Simulation summary

Na₂Pb₂TeSe₂ in R3̄m | r2SCAN+rVV10 | volume per atom 29.0 Å³ per atom
Ti₂IrSn in I4/mmm | PBEsol | density ρ 9.83 g/cc | E_compound − E_competing phases 75 meV per atom | electronic density of states at the Fermi level N(EF) 0.76 per eV per atom
β-divanadium nitride in P3̄1m | r2SCAN | K0 287 GPa
GaAlSb₂ in I4̄2d | HSE06 with spin-orbit coupling | computed energy gap 1.19 eV
SnSi₇ in I4̄2m | the study of doping limits (r2SCAN+rVV10, against HSE06's band edges) | p-type Fermi level limit above Ev -1.38 eV | depth of the n-type pinning level below the bottom of the conduction band -1.07 eV
Ni₅Ta₃O₁₂ in R3̄ | r2SCAN+U (remark: the magnetic order is undecided) | max. atomic moment 1.67 μ_B
B20 cobalt monosilicide | r2SCAN | average formation energy E_f for a vacancy set 1.28 eV
Na₃Sc₈Zr₃S₁₆ in R3m | PBEsol | modulus of rigidity (G) 40 GPa | elastic modulus 99 GPa
BiCu2O3 in P21/m | r2SCAN+U+rVV10 | volume per atom 13.8 Å³ per atom
zircon thorium germanate | HSE06 | computed energy gap 5.84 eV
Pt2Sc2O7 in Fd-3m, (110) surface | r2SCAN | surface energy σ 2.26 J/m^2
Fe₃Ni₂Si₃ in P6₃/mcm | r2SCAN | volume per atom 11.2 Å³ per atom